crystal, space group, measured, functional, remark, formation energy [eV/atom]
rock-salt VC, Fm-3m, formation enthalpy = -102.6 kJ/mol (298 K), GGA-PBEsol, -, -0.53
ZnCuF4, I4/mcm, -, r²SCAN, doubtful: it includes the strain energy of another functional's geometry, -2.14
Li2MgZrO4, I-4m2, -, optB86b-vdW, doubtful: it includes the strain energy of another functional's geometry, -2.94
Hf2RuNi, Fm-3m, -, rVV10, doubtful: it includes the strain energy of another functional's geometry, -0.56